Sr2GeS4 (Ama2); r²SCAN and r²SCAN+rVV10; low-frequency dielectric constant: 10.3
orthorhombic BaCoSe2O6 (Pnma); r²SCAN+U and HSE06; low-frequency dielectric constant: 9.2